Calculated properties

- (010) Pb2 S3 Sn1 surface (Imm2), film thickness 8.8 Å: DFT-HSE06 γ$_{surf}$ 0.22 J/m2
- Ir3 V1 (Pm-3m), As$_\text{Ir}$, 16.7% As-doped: DFT-r2SCAN a-axis length 3.838 Å, mean distance between the dopant and its 12 nearest neighbours 2.714 Å, atomic volume change ΔΩ/Ω$_0$ 2.256 %